Q: What does Stillinger-Weber (force field) give for HgZnSeTe (R3m) (-2% biaxial strain in the (10-10) plane)?
A: The lowest zone-center optical phonon frequency (negative if imaginary) is 56.79 1/cm.